Calculated properties

reaction Ru(tmm)(CO)3* → Ru(tmm)(CO)2* + CO* on Ru(10-15) precovered with 2.4 tmm per nm², 1.69 nm² cell, tmm: trimethylenemethane by r2SCAN+rVV10//rev-vdW-DF2 (remark: the same calculation in rev-vdW-DF2 missed its lab check on clean surfaces' barriers; the clean surface's value is doubtful) -> transition-state destabilisation relative to the clean surface, both energies referenced to the gas (positive = less stable) 1.42 eV